DFT results

Compound; Space group; System; Functional; Result
Sr₃PdAs₄; Immm; +1.2% biaxial strain in the (001) plane; SOGGA; volume per atom 26.5 A^3/atom
Al3PNSb; P3m1; -; PET-OMAD-S (machine-learned potential); volume per atom 19.0 A^3/atom
TaMo5; Cmmm; +2% biaxial strain in the (001) plane, other dimensions held; DFT (LDA); theoretical band gap 0.00 eV
Ti₂NiAg; Fm-3m; -; PBEsol+DMFT; "max. long-lived d moment (PM state) 0.430 Bohr magnetons; maximum equal-time d-shell moment 1.714 Bohr magnetons; m*/m_band 1.440"
LuCo₂Ge₂; I4/mmm; +3% uniaxial strain along [001], other dimensions held; hybrid DFT (HSE06); frequency of the lowest Γ-point optical mode (negative values denote imaginary frequencies) 98.65 cm-1
Zr₂Ta₂SiGe; Imma; -1% biaxial strain in the (001) plane; r²SCAN+SOC; "density of states within about 0.4 eV of the Fermi energy 0.373 states/eV per atom; energy relative to the unstrained structure 4.304 meV/atom; mean biaxial stress (tension positive) -3.840 GPa"
CaCdHf₂O₆; Imm2; -; evGW0@r²SCAN; theoretical band gap 4.54 eV
PdCu₄Sb; F-43m; at 12 GPa; DFT (LDA); density of states within about 0.2 eV of the Fermi energy 0.359 states/eV per atom
CsMg₄P₂As; P4/mmm; -; optB88-vdW; m_e* 0.34 m_0
MoPd₃; R-3m; -; MACE-MPA-0 (machine-learned potential); ΔE_f -0.06 eV/atom
CaZr₂Ag₂; I4/mmm; -; WC; theoretical band gap 0.00 eV
In₂Al₂N₃P; P3m1; -; r²SCAN+SOC; volume per atom 14.8 A^3/atom